First-principles data

According to r2SCAN+rVV10, a single Ge adatom on bare α-Al2O3(0001) (remark: this method missed its lab check on barriers) has a surface migration energy by the hopping mechanism, easiest direction of 0.423 eV.

According to DFT (PBEsol), a single Co adatom on the Al(111) surface whose outermost layer is one-quarter Mo (remark: not checked against measurements; the adatom is metastable, as it's lower once it enters or rearranges the surface; the adatom is partly embedded, or the surface buckles under it; functionals disagree on its spin; the added element's arrangement is assumed) has a surface migration energy by the hopping mechanism, easiest direction of 1.322 eV and an adatom–substrate atom exchange barrier of 0.218 eV.